Computed values

crystal  symmetry  theory  E_form [eV per atom]  lab value
orthorhombic ReWB4  Pmma  r2SCAN meta-GGA  -0.41  -
tetragonal TaHf4N5  I4/m  r2SCAN meta-GGA  -1.71  -
hexagonal MgRbSb  P63/mmc  r2SCAN meta-GGA  -0.62  -
AgInTeS  I212121  HSEsol  -0.43  -
orthorhombic SiTeS  Pnnn  r²SCAN+D4  -0.39  -
tetragonal SiSe2  I-42d  r2SCAN meta-GGA  -0.51  SiSe2 (phase not stated): formation enthalpy -177.6 kJ/mol, or -0.6136 eV/atom (single crystal, 298.15 K, fluorine combustion calorimetry)
tetragonal Cd2Re2WTaTi4  P4mm  r²SCAN+rVV10  -0.20  -
orthorhombic Ag3Po2  Pmma  r2SCAN meta-GGA  0.01  -